Task: estimate the HSE06-D3(BJ) on r²SCAN+rVV10 geometries result for a single Se atom on free-standing monolayer 1H-MoS₂ with O substituting one S in the top layer (remark: barely checked against measurements).
Answer: E(host) + E(free atom) − E(host + atom) at the lowest-energy site 1.58 eV and deepest-site energy with respect to the adsorbed atom on the undefected layer 0.03 eV